Simulation summary

According to r²SCANh, alpha-Mg3Bi2 in P-3m1 has a theoretical VBM–CBM gap of 0.59 eV. In the lab, Mg3Bi2 (amorphous) shows an optical gap of 0.42 eV (film, annealed at 200 K, 40.4 at.% Bi, optical absorption).
According to PBE, LaY3Ni2Si6 in P6/mmm has a formation enthalpy of -0.86 eV atom⁻¹.
According to PBEsol, Sc2B3N5 in C2 has an average Sc-site bond length (4 nearest neighbors) of 2.224 Å.
At the PBEsol level, BiBa2SbO6 in P4/mmm (+1.2% [001]/[110] shear strain) shows a DOS within ~0.2 eV of EF of 0.149 states/eV per atom, a ΔE vs. the undeformed cell of 0.361 meV/atom and a stress in shear of 0.608 GPa.
According to PBEsol, VZrHfSe6 in P3m1 has a DOS within ~0.2 eV of EF of 0.511 states/eV per atom, a spin polarization near EF of 39.59 % and a highest spin magnetic moment among all atomic sites of 1.766 Bohr magnetons.
At the PBE level, In4Se in P-42_1c (remark: doubtful: it includes the strain energy of another functional's geometry) shows a formation enthalpy of -0.06 eV atom⁻¹.
According to r²SCAN+rVV10, zinc-blende HgSe in F-43m has a compression modulus of 53 GPa. In experiments on it, the bulk modulus is 48.3 GPa.
According to rev-vdW-DF2, PbSi3C2Ge2 in P3m1 has a calculated density of 5.769 g/cm^3, an average distance from each atom to its closest neighbor of 2.165 Å, a lattice parameter along the a axis of 3.190 Å, a c-axis length of 15.05 Å and an average distance from the Pb site to the atoms in its nearest-neighbour shell of 2.468 Å.